First-principles data

PBE predicts that W-site Mn (site 1 of 3) in monoclinic W<sub>3</sub>Mo<sub>5</sub>N<sub>8</sub> [Cm] (1-in-6 replacement) (remark: doubtful) has a substitution energy of 0.1 eV.